DFT results

| Compound | Space group | Case | Theory | Remark | Result |
|---|---|---|---|---|---|
| the aqueous cleavage of the Si-Si bond of Si(SiH3)F2-SiH3 (a cluster model of silicon) by HF | - | 1 further explicit water, etchant at 1 mol/L, direct path with no adduct | PBE0-D3(BJ)/SMD//B3LYP-D4 | this method missed its lab check; the change with temperature is unreliable | log10 of the per-bond transition state theory rate in s⁻¹ at 80 °C in 1 M etchant -5.8 |
| the gas-phase reaction Ca(OH)2 → Ca(OH) + OH | - | - | CCSD(T)//PBE0-D3(BJ) | not checked against measurements | bond dissociation enthalpy at 298 K 456.0 kJ mol⁻¹ |
| 1T-HfS2 | P-3m1 | Sn substitutional on Hf (SnHf) | r²SCAN+rVV10 with HSE06 band edges | a charge may not be stable | 0–0 transition energy for hole capture starting from charge state -1 1.51 eV; Franck–Condon shift for hole capture at charge -1 0.30 eV; average phonon energy ⟨ħω⟩ for hole trapping at a defect of charge -1 34 meV; lower bound on the HR factor for hole capture at charge -1 8.8; classical barrier for nonradiative hole capture in charge state -1 1.24 eV; luminescence band width at 300 K for capture of a hole by the defect with charge -1 0.31 eV |
| bare Rh(111) surface | - | N atom (in C2H6N; bonded to 2 C, and to 2 Rh of the surface) of reacted Ta(NMe2)5 (split into C8H24N4Ta (on Rh) and C2H6N (on Rh)), coverage 1.01 per nm² | r²SCAN ΔSCF on r²SCAN+rVV10 geometries | its lab check passed, but had no case like this; other products may be lower | N 1s binding energy (referenced to the Fermi level, calibrated to one measured line) 398.44 eV |